Vanadium on the Nb site in 1T-NbSe2 in P-3m1 (1 in 9) was studied in rVV10, where its density of states within about 0.4 eV of the Fermi level equals 0.535 states/eV per atom, its spin polarisation near the Fermi level equals -0.09 % and its largest spin moment on one atom equals 1.457 μB.